Calculated properties

[MACE-MPA-0 (machine-learned potential)] BaMg2Pt [#160]: frequency of the lowest Γ-point optical mode (negative values denote imaginary frequencies) = 58.39 1/cm
[HSE06] Lu2Se3 [#167]: frequency of the lowest Γ-point optical mode (negative values denote imaginary frequencies) = 57.67 1/cm
[BEEF-vdW] SrSiSO6 [#149]: frequency of the lowest Γ-point optical mode (negative values denote imaginary frequencies) = 130.5 1/cm
[PBEsol] K2RbNbO4 [#82]: frequency of the lowest Γ-point optical mode (negative values denote imaginary frequencies) = 70.44 1/cm, mean electronic dielectric constant ε∞ = 2.598, direction-averaged n(0) = 1.612, linear birefringence (e-ray index minus o-ray index) = 0.014
[PBEsol] Mn3Co [#47] (remark: doubtful): frequency of the lowest Γ-point optical mode (negative values denote imaginary frequencies) = 145.0 1/cm
[LDA] Sn6SiC [#156]: frequency of the lowest Γ-point optical mode (negative values denote imaginary frequencies) = 30.12 1/cm
[r2SCAN] K2Sn2PSb [P3m1]: frequency of the lowest Γ-point optical mode (negative values denote imaginary frequencies) = 37.67 1/cm
[PBEsol] rutile SnO2, +1.6% uniaxial deformation along [110]: frequency of the lowest Γ-point optical mode (negative values denote imaginary frequencies) = 111.1 1/cm
[SOGGA] LiNbO2 [#194], (10-10)-plane biaxial strain: +2%, cell clamped out of plane: frequency of the lowest Γ-point optical mode (negative values denote imaginary frequencies) = 60.24 1/cm, mean electronic dielectric constant ε∞ = 8.546, direction-averaged n(0) = 2.923
[r2SCAN] NaGe2H3O5 [#1]: frequency of the lowest Γ-point optical mode (negative values denote imaginary frequencies) = 34.03 1/cm, mean electronic dielectric constant ε∞ = 2.692, direction-averaged n(0) = 1.641
[r2SCAN] PtPdCuSn [#119]: frequency of the lowest Γ-point optical mode (negative values denote imaginary frequencies) = 77.18 1/cm, ρph(300 K) in the ab plane = 10.38 micro-ohm cm, e-ph resistivity at 300 K (I ∥ c) = 5.492 micro-ohm cm, electron-phonon interaction constant lambda = 0.318, electron MFP at 300 K = 15.55 nm
[r2SCAN+rVV10] TiSe2 [R-3m]: frequency of the lowest Γ-point optical mode (negative values denote imaginary frequencies) = 133.2 1/cm
[r2SCAN] AgCuHgGeSe4 [#82], -0.5% biaxial strain parallel to (100): frequency of the lowest Γ-point optical mode (negative values denote imaginary frequencies) = 23.31 1/cm
[PBEsol] Ru4RhAg [#187]: frequency of the lowest Γ-point optical mode (negative values denote imaginary frequencies) = 64.03 1/cm, ρph(300 K) in the ab plane = 10.61 micro-ohm cm, e-ph resistivity at 300 K (I ∥ c) = 20.88 micro-ohm cm, electron-phonon interaction constant lambda = 0.402, electron MFP at 300 K = 5.932 nm
[PBEsol] Ba2IrZnN [P4/mmm]: frequency of the lowest Γ-point optical mode (negative values denote imaginary frequencies) = 26.03 1/cm
[HSE06] Ba3OS2 [#164], +0.8% uniaxial deformation along [1-100]: frequency of the lowest Γ-point optical mode (negative values denote imaginary frequencies) = 41.44 1/cm
[PBEsol] Li5NBr2 [#71], at 4 GPa: frequency of the lowest Γ-point optical mode (negative values denote imaginary frequencies) = 92.44 1/cm, mean electronic dielectric constant ε∞ = 4.029, direction-averaged n(0) = 2.007
[PBEsol] Nb5Ga [#10], +0.75% uniaxial deformation along [100] (remark: doubtful: it relaxed to a cell whose proportions differ from the given one's by over 8%): frequency of the lowest Γ-point optical mode (negative values denote imaginary frequencies) = 93.21 1/cm
[r2SCAN] D019 Fe3Sn, -0.5% uniaxial deformation along [1-100]: frequency of the lowest Γ-point optical mode (negative values denote imaginary frequencies) = 102.5 1/cm
[PET-OMAD-S (machine-learned potential)] In3P2Sb [#119]: frequency of the lowest Γ-point optical mode (negative values denote imaginary frequencies) = 43.88 1/cm, average lattice thermal conductivity at 300 K = 11.40 W/(m K), phonon thermal conductivity κph in the plane normal to c at 300 K = 13.11 W/(m K), average κL at 300 K (isotopically pure) = 11.45 W/(m K)
[r2SCAN] BaZnIn3 [#119]: frequency of the lowest Γ-point optical mode (negative values denote imaginary frequencies) = 25.58 1/cm
[HSE06] PtCuAgZn [#99]: frequency of the lowest Γ-point optical mode (negative values denote imaginary frequencies) = 91.14 1/cm
[LDA] rock salt CdS, (110)-plane biaxial strain: +1%, cell clamped out of plane: frequency of the lowest Γ-point optical mode (negative values denote imaginary frequencies) = 124.5 1/cm
[PET-OMAD-S (machine-learned potential)] Zr5C [#166]: frequency of the lowest Γ-point optical mode (negative values denote imaginary frequencies) = 17.65 1/cm